Q: What does DFT-r2SCAN give for TiNbCN (P6̄m2)?
A: The electronic density of states near the Fermi level (within about 0.4 eV) is 0.477 states/eV per atom.

Task: estimate the DFT-HSE06 result for Li₂RhGa (F4̄3m).
Answer: electronic density of states near the Fermi level (within about 0.4 eV) 0.254 states/eV per atom

Task: estimate the HISS result for ruthenium monoboride (RuB) (P6̄m2).
Answer: electronic density of states near the Fermi level (within about 0.4 eV) 0.201 states/eV per atom

Q: What does TM give for RhCu₇ (Fm3̄m) (remark: doubtful: the k-mesh, or the interpolation on it, may be too coarse)?
A: The electronic density of states near the Fermi level (within about 0.4 eV) is 0.499 states/eV per atom.

Q: What does M11-L give for an O dopant on a S site (O_S) in 2H-tantalum disulphide (P6₃/mmc) (site fraction 1/16) (remark: doubtful: the cells may differ in a second way, such as a distortion that only some of them made, so their differences needn't come from the stated change)?
A: The electronic density of states near the Fermi level (within about 0.4 eV) is 0.590 states/eV per atom.

Q: What does DFT-HSE06 give for Hf₂MnIr (P4/mmm)?
A: The electronic density of states near the Fermi level (within about 0.4 eV) is 0.187 states/eV per atom.

Task: estimate the DFT-PBEsol result for an Ag dopant on a Pt site (Ag_Pt) in LaPt₄Zn (F4̄3m) (site fraction 1/16) (remark: doubtful: this method may have relaxed the cell to another structure than the given one).
Answer: electronic density of states near the Fermi level (within about 0.4 eV) 0.370 states/eV per atom

Task: estimate the OFR2 result for a Pd dopant on an Au site (Pd_Au) in FeAuSb₄ (P2₁/c) (site fraction 1/4).
Answer: electronic density of states near the Fermi level (within about 0.4 eV) 0.553 states/eV per atom

Task: estimate the DFT (LDA) result for AuCu₂Sn (Amm2).
Answer: electronic density of states near the Fermi level (within about 0.4 eV) 0.285 states/eV per atom

Q: What does TM give for Ru₆IrAg (P4/mmm)?
A: The electronic density of states near the Fermi level (within about 0.4 eV) is 1.178 states/eV per atom.

Q: What does v2-sregTM give for a La dopant on an Y site (La_Y) in YMnCrSi₂ (I4̄m2) (site fraction 1/5)?
A: The electronic density of states near the Fermi level (within about 0.4 eV) is 0.671 states/eV per atom, the DOS spin polarization near E_F is 10.18 %, the total spin magnetic moment of the cell is 2.198 μ_B and the maximum local spin moment is 2.713 μ_B.

Q: What does HSE03 give for a neutral Se-on-Mo antisite in MoCu3Se4 (P-43m) (32-atom cell)?
A: The electronic density of states near the Fermi level (within about 0.4 eV) is 0.566 states/eV per atom.

Q: What does DFT-HSE06 give for a Be dopant on a Si site (Be_Si) in B20 nickel monosilicide (with 6.25% beryllium)?
A: The electronic density of states near the Fermi level (within about 0.4 eV) is 0.212 states/eV per atom.

Q: What does r2SCAN+SOC give for Pd₂CuIn (P3m1)?
A: The electronic density of states near the Fermi level (within about 0.4 eV) is 0.508 states/eV per atom.

Q: What does DFT-r2SCAN give for a neutral vacancy on the W sublattice (V_W) in TiWB₂ (Amm2) (28 atoms/cell)?
A: The electronic density of states near the Fermi level (within about 0.4 eV) is 0.275 states/eV per atom.

Q: What does DFT-HSE06 give for a neutral vacancy on the Mo sublattice (V_Mo) (next to 6 Se) in TaMo₃Se₇Te (Cm) (24 atoms/cell)?
A: The electronic density of states near the Fermi level (within about 0.4 eV) is 0.201 states/eV per atom.

Task: estimate the DFT-r2SCAN result for CaCu₆O₈ (Fm3̄m).
Answer: electronic density of states near the Fermi level (within about 0.4 eV) 0.448 states/eV per atom

Q: What does DFT-PBEsol give for Mn substituting for Ta in D022 TaAl3 (I4/mmm) (11.1% Mn)?
A: The electronic density of states near the Fermi level (within about 0.4 eV) is 0.212 states/eV per atom, the DOS spin polarization near E_F is 5.16 %, the total spin magnetic moment of the cell is 1.958 μ_B and the maximum local spin moment is 2.136 μ_B.

Task: estimate the DFT-HSE06 result for MgCe2Cu2 (P4/mbm).
Answer: electronic density of states near the Fermi level (within about 0.4 eV) 0.696 states/eV per atom, DOS spin polarization near E_F 4.61 % and maximum local spin moment 1.050 μ_B

Task: estimate the DFT-PBEsol result for Br substituting for S (next to 3 Hf and 3 Zr) in HfZr3C2S2 (P3m1) (1 in 8).
Answer: electronic density of states near the Fermi level (within about 0.4 eV) 0.253 states/eV per atom

Task: estimate the DFT-r2SCAN result for HfNb₃C₄ (Cmmm).
Answer: electronic density of states near the Fermi level (within about 0.4 eV) 0.322 states/eV per atom

Q: What does DFT-r2SCAN give for a neutral Si vacancy (site 4 of 4) in Co3NiSi8 (C2/m) (36-atom cell)?
A: The electronic density of states near the Fermi level (within about 0.4 eV) is 0.275 states/eV per atom.

Task: estimate the DFT-PBEsol result for an As dopant on a Mo site (As_Mo) in molybdenum diphosphide (MoP₂) (Cmc2₁) (with 8.33% arsenic).
Answer: electronic density of states near the Fermi level (within about 0.4 eV) 0.211 states/eV per atom

Task: estimate the DFT-r2SCAN result for Sr₃Zn₂Ga (P3̄m1).
Answer: electronic density of states near the Fermi level (within about 0.4 eV) 0.620 states/eV per atom